Calculated properties

r²SCAN's bands fitted to HSE06's (with spin-orbit coupling) run on Cu3Au3Nb2Se8 [P222] finished: HSE06+SOC band gap of the bands used = 1.74 eV
r²SCAN's bands fitted to HSE06's (with spin-orbit coupling) run on SnGeTe2 [R3m] finished: HSE06+SOC band gap of the bands used = 0.49 eV
r²SCAN's bands fitted to HSE06's (with spin-orbit coupling) run on BaSe2 [C2221], temperature: 600, bands: hse06, carriers: electrons, doping: 19 finished: HSE06+SOC band gap of the bands used = 1.58 eV
r²SCAN's bands fitted to HSE06's (with spin-orbit coupling) run on CuCdAlTe3 [Cm] finished: HSE06+SOC band gap of the bands used = 1.36 eV
r²SCAN's bands fitted to HSE06's (with spin-orbit coupling) run on KBaBiUO7 [Ama2] finished: HSE06+SOC band gap of the bands used = 2.81 eV
r²SCAN's bands fitted to HSE06's (with spin-orbit coupling) run on ordered Mg0.5Zn0.5Sb2 [F222], temperature: 600, bands: hse06, carriers: holes, doping: 19 finished: HSE06+SOC band gap of the bands used = 0.93 eV
r²SCAN's bands fitted to HSE06's (with spin-orbit coupling) run on In4S3 [Pnnm], temperature: 600, bands: hse06, carriers: holes, doping: 19 finished: HSE06+SOC band gap of the bands used = 1.26 eV
r²SCAN's bands fitted to HSE06's (with spin-orbit coupling) run on Ge2As3P [Cm], temperature: 900, bands: hse06, carriers: holes, doping: 19 finished: HSE06+SOC band gap of the bands used = 1.63 eV
r²SCAN's bands fitted to HSE06's (with spin-orbit coupling) run on ThAl4C4 [I4/m], temperature: 900, bands: hse06, carriers: electrons, doping: 19 finished: HSE06+SOC band gap of the bands used = 0.35 eV
r²SCAN's bands fitted to HSE06's (with spin-orbit coupling) run on Ga2MoO6 [P4_2/mnm] finished: HSE06+SOC band gap of the bands used = 2.00 eV
r²SCAN's bands fitted to HSE06's (with spin-orbit coupling) run on AgAuSiSe3 [Cc] finished: HSE06+SOC band gap of the bands used = 2.11 eV
r²SCAN's bands fitted to HSE06's (with spin-orbit coupling) run on AgHg2AlTe4 [Pc], temperature: 300, bands: hse06, carriers: electrons, doping: 19 finished: HSE06+SOC band gap of the bands used = 0.77 eV
r²SCAN's bands fitted to HSE06's (with spin-orbit coupling) run on CdAs2 (cadmium diarsenide) [I4_122], temperature: 300, bands: hse06, carriers: holes, doping: 19 finished: HSE06+SOC band gap of the bands used = 0.93 eV
r²SCAN's bands fitted to HSE06's (with spin-orbit coupling) run on half-Heusler ThRhSb, temperature: 900, bands: hse06, carriers: holes, doping: 19 finished: HSE06+SOC band gap of the bands used = 1.15 eV
r²SCAN's bands fitted to HSE06's (with spin-orbit coupling) run on Ba4Zn4Sn19 [I-43m], temperature: 600, bands: hse06, carriers: holes, doping: 19 finished: HSE06+SOC band gap of the bands used = 0.35 eV
r²SCAN's bands fitted to HSE06's (with spin-orbit coupling) run on PbCu2O2 [C2/c], temperature: 600, bands: hse06, carriers: holes, doping: 19 finished: HSE06+SOC band gap of the bands used = 1.57 eV
r²SCAN's bands fitted to HSE06's (with spin-orbit coupling) run on InGa12AlN14 [Pmm2], temperature: 300, bands: hse06, carriers: holes, doping: 19 finished: HSE06+SOC band gap of the bands used = 2.54 eV
r²SCAN's bands fitted to HSE06's (with spin-orbit coupling) run on CdGe6Te7 [R3m] finished: HSE06+SOC band gap of the bands used = 0.82 eV
r²SCAN's bands fitted to HSE06's (with spin-orbit coupling) run on AuInSiTe4 [P222] finished: HSE06+SOC band gap of the bands used = 0.67 eV
r²SCAN's bands fitted to HSE06's (with spin-orbit coupling) run on CuCdAuSiTe4 [I-4], temperature: 600, bands: hse06, carriers: electrons, doping: 19 finished: HSE06+SOC band gap of the bands used = 1.03 eV
r²SCAN's bands fitted to HSE06's (with spin-orbit coupling) run on GeAsP [Pbam], temperature: 900, bands: hse06, carriers: holes, doping: 19 finished: HSE06+SOC band gap of the bands used = 1.96 eV
r²SCAN's bands fitted to HSE06's (with spin-orbit coupling) run on Sr3LuBi3 [P2_13], temperature: 600, bands: hse06, carriers: holes, doping: 19 finished: HSE06+SOC band gap of the bands used = 0.44 eV
r²SCAN's bands fitted to HSE06's (with spin-orbit coupling) run on Cd2Te3O8 [C2/c], temperature: 900, bands: hse06, carriers: electrons, doping: 19 finished: HSE06+SOC band gap of the bands used = 4.69 eV
r²SCAN's bands fitted to HSE06's (with spin-orbit coupling) run on ordered Mg0.5Cd0.5Se2 [R-3], temperature: 600, bands: hse06, carriers: holes, doping: 19 finished: HSE06+SOC band gap of the bands used = 1.96 eV
r²SCAN's bands fitted to HSE06's (with spin-orbit coupling) run on AgCuMgGeTe4 [I-4], temperature: 900, bands: hse06, carriers: electrons, doping: 19 finished: HSE06+SOC band gap of the bands used = 0.88 eV
r²SCAN's bands fitted to HSE06's (with spin-orbit coupling) run on RbBaYWO6 [F-43m], temperature: 900, bands: hse06, carriers: electrons, doping: 19 finished: HSE06+SOC band gap of the bands used = 3.92 eV
r²SCAN's bands fitted to HSE06's (with spin-orbit coupling) run on AgZn2AlTe4 [I-42m] finished: HSE06+SOC band gap of the bands used = 1.85 eV
r²SCAN's bands fitted to HSE06's (with spin-orbit coupling) run on Pb7Bi4Te11Se2 [C2/m] finished: HSE06+SOC band gap of the bands used = 0.13 eV
r²SCAN's bands fitted to HSE06's (with spin-orbit coupling) run on MoO3 (molybdic anhydride) [I23], temperature: 900, bands: hse06, carriers: electrons, doping: 19 finished: HSE06+SOC band gap of the bands used = 2.78 eV
r²SCAN's bands fitted to HSE06's (with spin-orbit coupling) run on Sc2SeS2 [Immm] finished: HSE06+SOC band gap of the bands used = 2.08 eV
r²SCAN's bands fitted to HSE06's (with spin-orbit coupling) run on Ag2Au2SiSe4 [C2], temperature: 900, bands: hse06, carriers: holes, doping: 19 finished: HSE06+SOC band gap of the bands used = 0.85 eV
r²SCAN's bands fitted to HSE06's (with spin-orbit coupling) run on Sr3SnI2 [Fddd] finished: HSE06+SOC band gap of the bands used = 0.76 eV